First-principles data

With r2SCAN+SOC, we obtain for OsC4O4Cl2 (C2/c) a SOC-induced valence-band spin splitting of 0.00 meV, a spin-splitting parameter α of the valence band of 0.00 eV Å, a conduction-band spin splitting Δc of 0.00 meV and a spin-splitting parameter α of the conduction band of 0.00 eV Å.
With r2SCAN+SOC, we obtain for SnGa4Te7 (Pc, #7) a SOC-induced valence-band spin splitting of 15 meV, a spin-splitting parameter α of the valence band of 0.41 eV Å and a conduction-band spin splitting Δc of 3 meV.
Calculations on Cd2KRb3H8 (P-3m1, #164) with r2SCAN+SOC yield a SOC-induced valence-band spin splitting of 0.00 meV, a spin-splitting parameter α of the valence band of 0.00 eV Å, a conduction-band spin splitting Δc of 0.00 meV and a spin-splitting parameter α of the conduction band of 0.00 eV Å.
With r2SCAN+SOC, we obtain for C10H13NO2S (P-1, #2) a SOC-induced valence-band spin splitting of 0.00 meV, a spin-splitting parameter α of the valence band of 0.00 eV Å, a conduction-band spin splitting Δc of 0.00 meV and a spin-splitting parameter α of the conduction band of 0.00 eV Å.
Calculations on C28H30N4O2S2 (P-1) with r2SCAN+SOC yield a SOC-induced valence-band spin splitting of 0.00 meV, a spin-splitting parameter α of the valence band of 0.00 eV Å, a conduction-band spin splitting Δc of 0.00 meV and a spin-splitting parameter α of the conduction band of 0.00 eV Å.
Calculations on BaZn3C4O12 (R32, #155) with r2SCAN+SOC yield a SOC-induced valence-band spin splitting of 0.00 meV and a conduction-band spin splitting Δc of 1 meV.
Calculations on C16H39NaO6Si3 (R3, #146) with r2SCAN+SOC yield a SOC-induced valence-band spin splitting of 0.00 meV and a conduction-band spin splitting Δc of 0.00 meV.
With r2SCAN+SOC, we obtain for Tl6SBr4 (P4/mnc, #128) a SOC-induced valence-band spin splitting of 0.00 meV, a spin-splitting parameter α of the valence band of 0.00 eV Å, a conduction-band spin splitting Δc of 0.00 meV and a spin-splitting parameter α of the conduction band of 0.00 eV Å.
With r2SCAN+SOC, we obtain for SbOF3 (Immm, #71) a SOC-induced valence-band spin splitting of 0.00 meV, a spin-splitting parameter α of the valence band of 0.00 eV Å, a conduction-band spin splitting Δc of 0.00 meV and a spin-splitting parameter α of the conduction band of 0.00 eV Å.
Calculations on C15H13ClN2O3 (P-1) with r2SCAN+SOC yield a SOC-induced valence-band spin splitting of 0.00 meV, a spin-splitting parameter α of the valence band of 0.00 eV Å, a conduction-band spin splitting Δc of 0.00 meV and a spin-splitting parameter α of the conduction band of 0.00 eV Å.
Calculations on Ti3Pt4Sb4 (I-42m) with r2SCAN+SOC yield a SOC-induced valence-band spin splitting of 0.00 meV and a conduction-band spin splitting Δc of 0.00 meV.
Calculations on CeTl2Br2Cl4 (C2/m, #12) with r2SCAN+SOC yield a SOC-induced valence-band spin splitting of 0.00 meV, a spin-splitting parameter α of the valence band of 0.00 eV Å, a conduction-band spin splitting Δc of 0.00 meV and a spin-splitting parameter α of the conduction band of 0.00 eV Å.
Calculations on Ce2KN3 (P6_3/mmc, #194) with r2SCAN+SOC yield a SOC-induced valence-band spin splitting of 0.00 meV, a spin-splitting parameter α of the valence band of 0.00 eV Å, a conduction-band spin splitting Δc of 0.00 meV and a spin-splitting parameter α of the conduction band of 0.00 eV Å.
Calculations on KSeO3F (P-3m1) with r2SCAN+SOC yield a SOC-induced valence-band spin splitting of 0.00 meV, a spin-splitting parameter α of the valence band of 0.00 eV Å, a conduction-band spin splitting Δc of 0.00 meV and a spin-splitting parameter α of the conduction band of 0.00 eV Å.
Calculations on Ta2CaBa3O9 (P-3m1, #164) with r2SCAN+SOC yield a SOC-induced valence-band spin splitting of 0.00 meV, a spin-splitting parameter α of the valence band of 0.00 eV Å, a conduction-band split-off energy of 0.29 eV, a conduction-band spin splitting Δc of 0.00 meV and a spin-splitting parameter α of the conduction band of 0.00 eV Å.
With r2SCAN+SOC, we obtain for CrCa2N3 (P-1, #2) a SOC-induced valence-band spin splitting of 0.00 meV, a spin-splitting parameter α of the valence band of 0.00 eV Å, a conduction-band spin splitting Δc of 0.00 meV and a spin-splitting parameter α of the conduction band of 0.00 eV Å.